At the r²SCAN level, an O atom (bonded to 1 Ga and 3 Zn; 3.48 Å from the defect) at an O vacancy holding one H (charge +1; as H on metal; the missing O was bonded to 2 Ga and 1 Zn; nearest metals Ga at 1.8 Å, Zn at 2.0 Å, Ga at 2.8 Å, Zn at 3.3 Å and Ga at 3.5 Å) in amorphous oxide with a metal composition of In:Ga:Zn = 1:3:2 (remark: not checked against measurements; a learned potential made the glass; includes a lasting rearrangement of the glass; without the cell's charged background, about 0.2 eV higher per unit of positive charge; with the core hole its sign may differ) shows an O 1s BE shift (initial state only) vs. mean O BE of the defect-free film of -0.18 eV and an O 1s binding energy shift in the initial-state approximation, relative to the same atom without the defect of 0.18 eV. At the r²SCAN level, an O atom (of a hydroxyl; neighbours In at 2.22 Å (which has 6 O), In at 2.25 Å (6 O), In at 2.27 Å (6 O); H at 0.985 Å; 0.98 Å from the defect) at interstitial H (charge +1; as a hydroxyl; nearest metals In at 2.4 Å, In at 2.7 Å, In at 2.8 Å, In at 2.9 Å and In at 3.7 Å) in amorphous In₂O₃ (remark: not checked against measurements; a learned potential made the glass; without the cell's charged background, about 0.2 eV higher per unit of positive charge; with the core hole its sign may differ) shows an O 1s BE shift (initial state only) vs. mean O BE of the defect-free film of 0.94 eV and an O 1s binding energy shift in the initial-state approximation, relative to the same atom without the defect of 1.63 eV. At the r²SCAN level, an O atom (bonded to 4 In; to 3 In without the defect; 2.52 Å from the defect) at an O vacancy holding two H (charge 0; as two H on metals; the missing O was bonded to 3 In and 1 Zn; nearest metals In at 2.0 Å, In at 2.1 Å, In at 2.4 Å, Zn at 2.7 Å and In at 3.3 Å) in amorphous indium-zinc oxide (2:1 In:Zn) (remark: not checked against measurements; a learned potential made the glass; with the core hole its sign may differ) shows an O 1s BE shift (initial state only) vs. mean O BE of the defect-free film of 0.02 eV and an O 1s binding energy shift in the initial-state approximation, relative to the same atom without the defect of 0.01 eV. According to r²SCAN, an O atom (bonded to 1 In and 3 Zn; 2.81 Å from the defect) at an O vacancy with one H 3.9 Å away (charge -1; as H on metal; the missing O was bonded to 1 In and 3 Zn; the metals nearest to the vacant site are Zn at 1.5 Å, Zn at 1.7 Å, Zn at 1.8 Å, Zn at 2.6 Å and Zn at 2.9 Å) in amorphous In-Zn oxide (In:Zn = 1:3) (remark: not checked against measurements; a learned potential made the glass; metals trap two of the electrons, and in HSE06 such forms are almost never as stable as charge +1; without the cell's charged background, about 0.2 eV higher per unit of positive charge; with the core hole its sign may differ) has an O 1s BE shift (initial state only) vs. mean O BE of the defect-free film of 0.07 eV and an O 1s binding energy shift in the initial-state approximation, relative to the same atom without the defect of -0.08 eV. According to r²SCAN, an O atom (bonded to 2 In, 1 Ga and 1 Zn; 3.73 Å from the defect) at an O vacancy (charge +2; the missing O was bonded to 1 In, 2 Ga and 1 Zn; nearest metals In at 1.9 Å, Ga at 2.2 Å, Zn at 2.2 Å, Ga at 2.3 Å and Zn at 2.9 Å) in amorphous In-Ga-Zn oxide (In:Ga:Zn = 2:1:1) (remark: not checked against measurements; a learned potential made the glass; without the cell's charged background, about 0.2 eV higher per unit of positive charge; with the core hole its sign may differ) has an O 1s BE shift (initial state only) vs. mean O BE of the defect-free film of 0.21 eV and an O 1s binding energy shift in the initial-state approximation, relative to the same atom without the defect of -0.29 eV. At the r²SCAN level, an O atom (bonded to 1 In and 2 Ga; 3.46 Å from the defect) at interstitial H (charge +1; as a hydroxyl; nearest metals Ga at 2.4 Å, Ga at 2.4 Å, In at 2.8 Å, In at 2.9 Å and Ga at 3.0 Å) in amorphous indium-gallium oxide (1:1 In:Ga) (remark: not checked against measurements; a learned potential made the glass; includes a lasting rearrangement of the glass; without the cell's charged background, about 0.2 eV higher per unit of positive charge; with the core hole its sign may differ) shows an O 1s BE shift (initial state only) vs. mean O BE of the defect-free film of 0.21 eV and an O 1s binding energy shift in the initial-state approximation, relative to the same atom without the defect of 0.23 eV. According to r²SCAN, an O atom (bonded to 4 Ga; 3.94 Å from the defect) at an O vacancy holding one H (charge +1; as H on metal; the missing O was bonded to 2 Ga and 1 Zn; nearest metals Ga at 1.7 Å, Ga at 2.2 Å, Zn at 2.7 Å, Ga at 2.9 Å and Ga at 3.5 Å) in amorphous oxide with a metal composition of In:Ga:Zn = 1:4:1 (remark: not checked against measurements; a learned potential made the glass; without the cell's charged background, about 0.2 eV higher per unit of positive charge; with the core hole its sign may differ) has an O 1s BE shift (initial state only) vs. mean O BE of the defect-free film of 0.93 eV and an O 1s binding energy shift in the initial-state approximation, relative to the same atom without the defect of 0.16 eV. According to r²SCAN, an O atom (bonded to 1 In and 2 Ga; 3.28 Å from the defect) at interstitial H (charge +1; as a hydroxyl; nearest metals Ga at 2.5 Å, In at 2.6 Å, Ga at 2.7 Å, Ga at 2.8 Å and In at 3.2 Å) in amorphous indium-gallium oxide (1:2 In:Ga) (remark: not checked against measurements; a learned potential made the glass; without the cell's charged background, about 0.2 eV higher per unit of positive charge; with the core hole its sign may differ) has an O 1s BE shift (initial state only) vs. mean O BE of the defect-free film of 0.18 eV and an O 1s binding energy shift in the initial-state approximation, relative to the same atom without the defect of -0.09 eV. According to r²SCAN, an O atom (bonded to 2 Ga and 1 Zn; 2.88 Å from the defect) at interstitial H (charge -1; as H on metal; nearest metals In at 1.8 Å, Zn at 1.9 Å, Ga at 2.3 Å, In at 2.6 Å and In at 3.5 Å) in amorphous oxide with a metal composition of In:Ga:Zn = 2:3:1 (remark: not checked against measurements; a learned potential made the glass; usually not the lowest form at this charge; includes a lasting rearrangement of the glass; without the cell's charged background, about 0.2 eV higher per unit of positive charge; with the core hole its sign may differ) has an O 1s BE shift (initial state only) vs. mean O BE of the defect-free film of 0.28 eV and an O 1s binding energy shift in the initial-state approximation, relative to the same atom without the defect of 0.18 eV. At the r²SCAN level, an O atom (bonded to 3 Zn; 2.52 Å from the defect) at interstitial H (charge -1; as H on metal; nearest metals Ga at 1.6 Å, Zn at 1.7 Å, Zn at 2.8 Å, Ga at 3.1 Å and Zn at 3.4 Å) in amorphous gallium-zinc oxide (1:2 Ga:Zn) (remark: not checked against measurements; a learned potential made the glass; usually not the lowest form at this charge; includes a lasting rearrangement of the glass; without the cell's charged background, about 0.2 eV higher per unit of positive charge; with the core hole its sign may differ) shows an O 1s BE shift (initial state only) vs. mean O BE of the defect-free film of -1.02 eV and an O 1s binding energy shift in the initial-state approximation, relative to the same atom without the defect of -0.42 eV. At the r²SCAN level, an O atom (bonded to 1 In, 1 Ga and 2 Zn; to 1 Ga and 2 Zn without the defect; 2.94 Å from the defect) at two interstitial H from a split H2 (charge 0; as one H on metal and a hydroxyl; the metals nearest to either H are Zn at 1.6 Å, In at 2.7 Å, In at 2.8 Å, Zn at 2.8 Å and In at 3.1 Å) in amorphous In-Ga-Zn oxide (In:Ga:Zn = 2:1:2) (remark: not checked against measurements; a learned potential made the glass; with the core hole its sign may differ) shows an O 1s BE shift (initial state only) vs. mean O BE of the defect-free film of 0.35 eV and an O 1s binding energy shift in the initial-state approximation, relative to the same atom without the defect of -0.01 eV. At the r²SCAN level, an O atom (bonded to 2 In and 1 Ga; 3.92 Å from the defect) at an O vacancy (charge +2; the missing O was bonded to 2 In and 2 Ga; nearest metals Ga at 1.7 Å, Ga at 2.2 Å, In at 2.5 Å, In at 2.9 Å and Ga at 3.1 Å) in amorphous indium-gallium oxide (1:5 In:Ga) (remark: not checked against measurements; a learned potential made the glass; includes a lasting rearrangement of the glass; without the cell's charged background, about 0.2 eV higher per unit of positive charge; with the core hole its sign may differ) shows an O 1s BE shift (initial state only) vs. mean O BE of the defect-free film of 0.10 eV and an O 1s binding energy shift in the initial-state approximation, relative to the same atom without the defect of 0.18 eV. According to r²SCAN, an O atom (bonded to 1 In and 2 Ga; 3.23 Å from the defect) at an O vacancy (charge 0; the missing O was bonded to 1 In, 1 Ga and 1 Zn; nearest metals Ga at 1.7 Å, Zn at 1.7 Å, In at 2.9 Å, Ga at 3.1 Å and Ga at 3.2 Å) in amorphous oxide with a metal composition of In:Ga:Zn = 1:2:1 (remark: not checked against measurements; a learned potential made the glass; includes a lasting rearrangement of the glass; with the core hole its sign may differ) has an O 1s BE shift (initial state only) vs. mean O BE of the defect-free film of 0.70 eV and an O 1s binding energy shift in the initial-state approximation, relative to the same atom without the defect of 0.09 eV. At the r²SCAN level, an O atom (bonded to 2 Ga and 1 Zn; 2.77 Å from the defect) at interstitial H (charge +1; as a hydroxyl; nearest metals Zn at 2.3 Å, Ga at 2.4 Å, Zn at 2.5 Å, Ga at 2.7 Å and Ga at 3.2 Å) in amorphous gallium-zinc oxide (2:1 Ga:Zn) (remark: not checked against measurements; a learned potential made the glass; includes a lasting rearrangement of the glass; without the cell's charged background, about 0.2 eV higher per unit of positive charge; with the core hole its sign may differ) shows an O 1s BE shift (initial state only) vs. mean O BE of the defect-free film of 0.39 eV and an O 1s binding energy shift in the initial-state approximation, relative to the same atom without the defect of -0.05 eV. At the r²SCAN level, an O atom (bonded to 1 In, 1 Ga and 2 Zn; 2.75 Å from the defect) at an O vacancy (charge +2; the missing O was bonded to 2 In and 1 Zn; nearest metals In at 2.3 Å, In at 2.5 Å, Zn at 2.8 Å, Ga at 2.9 Å and Ga at 3.0 Å) in amorphous oxide with a metal composition of In:Ga:Zn = 2:1:3 (remark: not checked against measurements; a learned potential made the glass; without the cell's charged background, about 0.2 eV higher per unit of positive charge; with the core hole its sign may differ) shows an O 1s BE shift (initial state only) vs. mean O BE of the defect-free film of 0.53 eV and an O 1s binding energy shift in the initial-state approximation, relative to the same atom without the defect of 0.17 eV. At the r²SCAN level, an O atom (bonded to 4 Zn; 3.85 Å from the defect) at interstitial H (charge -1; as a hydroxyl; nearest metals Zn at 2.3 Å, Zn at 2.5 Å, Zn at 2.5 Å, Zn at 2.6 Å and Zn at 2.9 Å) in amorphous In-Ga-Zn oxide (In:Ga:Zn = 1:1:4) (remark: not checked against measurements; a learned potential made the glass; metals trap two of the electrons, and in HSE06 such forms are almost never as stable as charge +1; includes a lasting rearrangement of the glass; without the cell's charged background, about 0.2 eV higher per unit of positive charge; with the core hole its sign may differ) shows an O 1s BE shift (initial state only) vs. mean O BE of the defect-free film of -0.33 eV and an O 1s binding energy shift in the initial-state approximation, relative to the same atom without the defect of 0.02 eV. At the r²SCAN level, an O atom (bonded to 3 Ga; 3.53 Å from the defect) at interstitial H (charge +1; as a hydroxyl; nearest metals Ga at 2.3 Å, Ga at 2.3 Å, Ga at 2.5 Å, Ga at 2.5 Å and Ga at 3.1 Å) in amorphous Ga₂O₃ (remark: not checked against measurements; a learned potential made the glass; without the cell's charged background, about 0.2 eV higher per unit of positive charge; with the core hole its sign may differ) shows an O 1s BE shift (initial state only) vs. mean O BE of the defect-free film of -0.04 eV and an O 1s binding energy shift in the initial-state approximation, relative to the same atom without the defect of 0.06 eV. At the r²SCAN level, an O atom (bonded to 2 Ga and 1 Zn; 2.82 Å from the defect) at an O vacancy holding one H (charge -1; as H on metal; the missing O was bonded to 1 Ga and 2 Zn; nearest metals Ga at 1.7 Å, Zn at 2.0 Å, Zn at 2.3 Å, Zn at 2.8 Å and Ga at 3.6 Å) in amorphous Ga-Zn oxide (Ga:Zn = 1:1) (remark: not checked against measurements; a learned potential made the glass; it may ionize in a larger cell; metals trap two of the electrons; without the cell's charged background, about 0.2 eV higher per unit of positive charge; with the core hole its sign may differ) shows an O 1s BE shift (initial state only) vs. mean O BE of the defect-free film of -0.13 eV and an O 1s binding energy shift in the initial-state approximation, relative to the same atom without the defect of 0.00 eV. According to r²SCAN, an O atom (bonded to 2 In and 2 Zn; 3.80 Å from the defect) at interstitial H (charge -1; as a hydroxyl; nearest metals Zn at 2.4 Å, Zn at 2.4 Å, Zn at 2.7 Å, Zn at 2.7 Å and Zn at 3.0 Å) in amorphous indium-zinc oxide (1:5 In:Zn) (remark: not checked against measurements; a learned potential made the glass; it may ionize in a larger cell; metals trap two of the electrons, and in HSE06 such forms are almost never as stable as charge +1; includes a lasting rearrangement of the glass; without the cell's charged background, about 0.2 eV higher per unit of positive charge; with the core hole its sign may differ) has an O 1s BE shift (initial state only) vs. mean O BE of the defect-free film of 0.38 eV and an O 1s binding energy shift in the initial-state approximation, relative to the same atom without the defect of 0.09 eV. At the r²SCAN level, an O atom (bonded to 1 In and 2 Zn; 3.80 Å from the defect) at interstitial H (charge +1; as a hydroxyl; nearest metals Zn at 2.3 Å, Zn at 2.5 Å, Zn at 2.5 Å, In at 2.6 Å and Zn at 2.7 Å) in amorphous indium-zinc oxide (1:2 In:Zn) (remark: not checked against measurements; a learned potential made the glass; without the cell's charged background, about 0.2 eV higher per unit of positive charge; with the core hole its sign may differ) shows an O 1s BE shift (initial state only) vs. mean O BE of the defect-free film of -0.65 eV and an O 1s binding energy shift in the initial-state approximation, relative to the same atom without the defect of -0.01 eV. At the r²SCAN level, an O atom (neighbours Zn at 2.05 Å (which has 5 O), In at 2.14 Å (5 O), In at 2.17 Å (6 O), In at 2.17 Å (5 O); 3.39 Å from the defect) at an O vacancy (charge +2; the missing O was bonded to 3 In and 1 Zn; nearest metals Zn at 1.3 Å, In at 2.3 Å, In at 2.4 Å, In at 2.9 Å and Zn at 3.2 Å) in amorphous indium-zinc oxide (5:1 In:Zn) (remark: not checked against measurements; a learned potential made the glass; includes a lasting rearrangement of the glass; without the cell's charged background, about 0.2 eV higher per unit of positive charge; with the core hole its sign may differ) shows an O 1s BE shift (initial state only) vs. mean O BE of the defect-free film of 0.39 eV and an O 1s binding energy shift in the initial-state approximation, relative to the same atom without the defect of 0.64 eV. At the r²SCAN level, an O atom (bonded to 1 In, 1 Ga and 1 Zn; to 1 In, 1 Ga and 2 Zn without the defect; 1.49 Å from the defect) at an O vacancy with one H 4.3 Å away (charge +1; as H on metal; the missing O was bonded to 2 In and 1 Ga; the metals nearest to the vacant site are Ga at 1.9 Å, In at 2.4 Å, In at 2.9 Å, Zn at 3.3 Å and Zn at 4.0 Å) in low-density a-InGaZnO₄ (ρ = 4.75 g/cm³) (remark: not checked against measurements; a learned potential made the glass; without the cell's charged background, about 0.2 eV higher per unit of positive charge; with the core hole its sign may differ) shows an O 1s BE shift (initial state only) vs. mean O BE of the defect-free film of 0.20 eV and an O 1s binding energy shift in the initial-state approximation, relative to the same atom without the defect of 0.35 eV. According to r²SCAN, an O atom (bonded to 2 Ga and 1 Zn; 2.54 Å from the defect) at interstitial H (charge -1; as H on metal; nearest metals Zn at 1.7 Å, Ga at 1.7 Å, Zn at 2.8 Å, Ga at 3.1 Å and Ga at 3.1 Å) in amorphous Ga-Zn oxide (Ga:Zn = 5:1) (remark: not checked against measurements; a learned potential made the glass; usually not the lowest form at this charge; without the cell's charged background, about 0.2 eV higher per unit of positive charge; with the core hole its sign may differ) has an O 1s BE shift (initial state only) vs. mean O BE of the defect-free film of -0.02 eV and an O 1s binding energy shift in the initial-state approximation, relative to the same atom without the defect of -0.27 eV. At the r²SCAN level, an O atom (bonded to 2 In and 1 Ga; 3.06 Å from the defect) at an O vacancy holding one H (charge +1; as H on metal; the missing O was bonded to 4 In; nearest metals In at 2.2 Å, In at 2.2 Å, In at 2.5 Å, In at 2.6 Å and Ga at 3.6 Å) in amorphous indium-gallium oxide (2:1 In:Ga) (remark: not checked against measurements; a learned potential made the glass; without the cell's charged background, about 0.2 eV higher per unit of positive charge; with the core hole its sign may differ) shows an O 1s BE shift (initial state only) vs. mean O BE of the defect-free film of -0.17 eV and an O 1s binding energy shift in the initial-state approximation, relative to the same atom without the defect of 0.03 eV.